With DFT-r2SCAN, we obtain for Y2Mn2Ga2B (C2/m) a Debye temperature from elastic constants of 402.6 K. With PET-OMAD-S (machine-learned potential), we obtain for Ge3 Pb1 Si4 Y6 (P1, triclinic) a Debye temperature from elastic constants of 306.6 K. With rigid-ion Morse (force field), we obtain for BaSr2CaO4 (P4/mmm) a Debye temperature from elastic constants of 361.9 K. Calculations on Al1 Mg5 Pt6 (Immm, orthorhombic) with DFT-PBEsol yield a Debye temperature from elastic constants of 332.5 K. Calculations on Ag1 Au1 Pt1 Zn1 (P4mm, tetragonal) with DFT-PBEsol yield a Debye temperature from elastic constants of 235.2 K. With DFT-PBEsol, we obtain for Cd5 O1 S4 (I4̄m2, tetragonal) a Debye temperature from elastic constants of 212.4 K. Calculations on Al1 C1 Lu1 (P2₁/m, monoclinic) with DFT-PBEsol yield a Debye temperature from elastic constants of 455.4 K. With PET-OMAD-S (machine-learned potential), we obtain for AgSi2Bi3 (Cc) a Debye temperature from elastic constants of 139.9 K. With DFT-PBEsol, we obtain for Al1 Ga3 In1 Sb5 (Cm, monoclinic) a Debye temperature from elastic constants of 244.0 K. With DFT-PBEsol, we obtain for Au6 Hf1 Mg5 (C2/m, monoclinic) a Debye temperature from elastic constants of 227.1 K. Calculations on Mg4SnSe5 (Imm2) with PET-OMat-S (machine-learned potential) yield a Debye temperature from elastic constants of 141.2 K. With DFT-PBEsol, we obtain for Ir1 Ru2 W1 (Cmcm, orthorhombic) a Debye temperature from elastic constants of 485.9 K.